DFT results

With r2SCAN+rVV10 and r2SCAN, we obtain for AgAlIn4Se8 [No. 111] (remark: signs depend on the cell's orientation) a piezoelectric coefficient e14 of -0.22 C/m2 and a piezoelectric coefficient e36 of -0.31 C/m2.